| Compound | Symmetry | Case | Theory | Remark | Result | measured |
|---|---|---|---|---|---|---|
| MgAgAs-type ScAuSn | - | pressure: 3 GPa | PBEsol | - | cell length a 6.356 Å; theoretical density 9.329 g/cc; mean nearest-neighbor separation 2.752 Å; d_min(Au–first shell) 2.752 Å; longest Au bond length in the first coordination shell 2.752 Å; ΔV/V -2.691 % | ScAuSn (MgAgAs type, F-43m) at ambient pressure: a = 6.422 Å (X-ray powder diffraction) |
| Nb3MoW2Ru3Ni3 | P-1 | - | SevenNet-l3i5 (machine-learned potential) | doubtful: it relaxed to a cell whose proportions differ from the given one's by over 8% | volume 14.9 Å³/atom | - |